Simulation summary

r²SCAN gives Mg$_3$B$_7$O$_{13}$F [R3c] (for T = 300 K) a cutoff frequency for 50% of the phonon heat transport of 100 1/cm and a cutoff frequency for 90% of the phonon heat transport of 195 1/cm.
r²SCAN gives strontium scandium ruthenium oxide (Sr$_6$ScRu$_2$O$_{12}$) [C2/m] a magnetic moment of 0.24 Bohr magnetons per atom.
r²SCAN predicts that barium gallium tantalum oxide (Ba$_4$GaTaO$_8$) [Cmmm] (remark: without LO-TO splitting) has a top zone-centre optical mode of 761 1/cm.
r²SCAN predicts that La$_2$Zn$_2$SbAsO$_2$ [P4mm] (for T = 600 K) has a lattice contribution to the thermal conductivity parallel to a of 2.7 W/(m·K), a phonon thermal conductivity along b of 2.7 W/(m·K) and a κ$_{lat}$ (c axis) of 1.1 W/(m·K).
r²SCAN predicts that titanium sulfide (Ti$_3$S$_4$) [P6$_3$/m] has a ρ (I ∥ a) at 300 K of 59 μΩ·cm and a c-axis resistivity at 300 K of 110 μΩ·cm.
r2SCAN+rVV10 gives Sr$_2$OTe [P4/nmm] (for T = 300 K) a grain-interior phonon thermal conductivity parallel to a at 100 nm grain size of 4.2 W/(m·K), a lattice thermal conductivity along the b axis within a single 100 nm grain of 4.2 W/(m·K) and a lattice thermal conductivity along the c axis within a single 100 nm grain of 2.3 W/(m·K).
r2SCAN+rVV10 gives beta-MgCl$_2$ [P$\bar{3}$m1] (for T = 600 K) a median speed of the phonons responsible for heat conduction along the easiest heat-flow direction of 2.6 km/s and a median relaxation time of heat-carrying phonons along the highest-κ direction of 1.9 ps.
HSE predicts that Bi2O2S [P-3m1] has a high-frequency relative permittivity of 8.89, a RI of 2.98, an optical anisotropy Δn of 0.029, a sub-bandgap reflectance of 0.248 and an electronic contribution to the polarizability of 16.0 Å³ per formula unit.
HSE06 + SOC gives Cu2ZrTeSe2 [C2/m] an intrinsic thermopower at 300 K with a scattering rate proportional to the density of states of 688 μV K⁻¹, an intrinsic thermopower at 600 K with a scattering rate proportional to the density of states of 392 μV K⁻¹ and an intrinsic thermopower at 900 K with a scattering rate proportional to the density of states of 287 μV K⁻¹.
r2SCAN + SOC gives conduction electrons in cadmium uranium oxide (Cd$_2$UO$_5$) [C2/c] (remark: The electrons are so heavy that they may hop rather than move in bands, which the calculation assumes) a maximum power factor per unit relaxation time (PF/τ) at 300 K of 1.5 ×10¹⁰ W/(m K² s), a maximum power factor per unit relaxation time (PF/τ) at 600 K of 0.81 ×10¹⁰ W/(m K² s) and a maximum power factor per unit relaxation time (PF/τ) at 900 K of 0.56 ×10¹⁰ W/(m K² s).
r²SCAN gives tantalum niobium oxide (TaNbO$_5$) [Cc] a position of the strongest Raman peak of 478 1/cm, an area percentage of the strongest Raman peak of 14, a scattering efficiency of the strongest Raman line of 330 ×10⁻⁹ per cm per sr, a differential Raman cross section per unit volume summed over all lines of 2400 ×10⁻⁹ per cm per sr and an average high-frequency dielectric constant ε$_∞$ of 5.09.
r²SCAN gives Mg$_2$Ge$_3$O$_8$ [C2/m] (for T = 600 K) a cutoff frequency for 50% of the phonon heat transport of 80 1/cm and a cutoff frequency for 90% of the phonon heat transport of 226 1/cm.